{"formula": "GaTaCl6", "sg": "R3", "xc": "r2SCAN+rVV10", "E_form [eV/atom]": -1.4}
{"formula": "RbWN2", "sg": "Fd-3m", "xc": "r²SCAN", "bulk modulus B_0 [GPa]": 123}
{"formula": "CsCrF3", "sg": "P3121", "xc": "r2SCAN+rVV10", "largest site-resolved magnetic moment [μ_B]": 3.07, "magnetization [T]": 0.58, "energy gain of the FM state over the most stable alternative spin configuration [meV per magnetic atom]": 21}
{"formula": "ZnV2O4", "sg": "I4_1/a", "case": "double counting: following, kelvin: 600", "xc": "PBEsol+DMFT at 600 K, paramagnetic", "paramagnetic DFT+DMFT gap [eV]": 0.8, "largest long-time local moment (z component, paramagnetic DMFT) [μ_B]": 1.9, "largest instantaneous local magnetic moment along one axis from DMFT [μ_B]": 2.14}
{"formula": "Rb2AsS3", "sg": "C2/m", "xc": "r2SCAN+rVV10", "calculated VBM–CBM gap [eV]": 2.3}
{"formula": "Ba4CaCu3O8", "sg": "I4/mmm", "xc": "r²SCAN", "remark": "the magnetic order is undecided", "total magnetic moment per atom [μB per atom]": 0.0}
{"formula": "Ca4FeO5", "sg": "Cm", "xc": "r2SCAN+U", "calculated lowest direct bandgap [eV]": 2.63}
{"formula": "Ni3Pt", "sg": "P63/mmc", "measured": "Ni0.75Pt0.25 (alloy): saturation moment per atom = 0.44 μB", "xc": "GGA-PBE", "largest site-resolved magnetic moment [μ_B]": 0.74, "magnetization [T]": 0.59, "absolute DOS spin polarization at E_F [%]": 83, "energy gain of the FM state over the most stable alternative spin configuration [meV per magnetic atom]": 31}
{"formula": "Sr3Ca9La6Os2", "sg": "P-6m2", "xc": "r²SCAN", "calculated VBM–CBM gap [eV]": 0.0}
{"formula": "AcAlO3", "sg": "Pm-3m", "xc": "r²SCAN", "E_form [eV/atom]": -3.6}
{"formula": "Heusler TmNi2Sn", "xc": "GGA-PBE", "remark": "4f levels left out", "calculated VBM–CBM gap [eV]": 0.0}
{"formula": "Mn2MoCl6", "sg": "Pnnm", "xc": "r2SCAN+U", "cell volume per atom [Å³ per atom]": 24}
{"formula": "LuNiP", "sg": "Pnma", "xc": "r²SCAN", "total magnetic moment per atom [μB per atom]": 0.0}
{"formula": "FeO(OH)", "sg": "Pca21", "measured": "FeO(OH) (α (goethite), Pnma): ordered moment = 4 μB (for Fe); FeO(OH) (α, goethite, Pnma): saturation magnetisation = 0.0025 T (298 K, approximate, weak ferromagnetism of antiferromagnet)", "xc": "r2SCAN+U", "largest site-resolved magnetic moment [μ_B]": 3.94, "magnetization [T]": 0.00, "energy gain of the FM state over the most stable alternative spin configuration [meV per magnetic atom]": -156}
{"formula": "HfZr2Te3S2", "sg": "R-3m", "xc": "r²SCAN", "total magnetic moment per atom [μB per atom]": 0.0}
{"formula": "Rb2TcCl6", "sg": "Fm-3m", "xc": "r2SCAN+rVV10", "total magnetic moment per atom [μB per atom]": 0.0}
{"formula": "SnSb2Te4", "sg": "R3m", "xc": "HSE", "calculated VBM–CBM gap [eV]": 0.0}
{"formula": "LaY2Ge6", "sg": "P-4m2", "xc": "r2SCAN, from the Fermi surface", "average Drude plasma frequency [eV]": 3.97}
{"formula": "Ti3HgN", "sg": "Pm-3m", "xc": "GGA-PBEsol", "remark": "the magnetic order is undecided", "total magnetic moment per atom [μB per atom]": 0.1}
{"formula": "MgCr3VS8", "sg": "R3m", "xc": "r²SCAN", "density [g/cc]": 3.31, "E_hull (compound itself excluded from the hull) [meV/atom]": 42, "energy of cohesion [eV/atom]": 4.19}
{"formula": "RbNaSi2H6", "sg": "Cm", "xc": "HSE", "calculated VBM–CBM gap [eV]": 3.3}
{"formula": "CaGeN2", "sg": "I-42d", "xc": "HSE", "E_form [eV/atom]": -0.7}
{"formula": "CsCaCl3", "sg": "R-3", "xc": "r2SCAN+rVV10", "total magnetic moment per atom [μB per atom]": 0.0}
{"formula": "Co2Hf5O12", "sg": "C2/m", "xc": "GGA-PBE", "E_form [eV/atom]": -2.8}